BaBr₂·2H₂O [C2/c]; r2SCAN meta-GGA; mean Ba on-site force constant 69 N/m; mean O on-site force constant 555 N/m; mean H on-site force constant 267 N/m; mean Br on-site force constant 38 N/m
TeOF₂ [P2₁], electrons as charge carriers; r2SCAN + spin-orbit coupling; thermoelectric power at 600 K and a carrier density of 1e+18 cm⁻³ -681 μV K⁻¹; thermoelectric power at 600 K and a carrier density of 1e+19 cm⁻³ -483 μV K⁻¹; thermoelectric power at 600 K and a carrier density of 1e+20 cm⁻³ -287 μV K⁻¹; thermoelectric power at 600 K and a carrier density of 1e+21 cm⁻³ -116 μV K⁻¹
InGaVF₆ [P312]; r2SCAN+U; mean vibrational wavenumber of the In sublattice 52 cm^-1; mean vibrational wavenumber of the Ga sublattice 250 cm^-1; mean vibrational wavenumber of the V sublattice 255 cm^-1; mean vibrational wavenumber of the F sublattice 293 cm^-1
Na₃ErCl₆ [P2₁/c]; r2SCAN+rVV10; pressure dependence ∂νi/∂P of the highest-frequency vibration 7.2 cm-1/GPa; mode Grüneisen parameter γ of the highest optical phonon 0.64; lowest mode Grüneisen parameter γi, excluding modes below 50 cm-1 0.0; bulk modulus (K) 25 GPa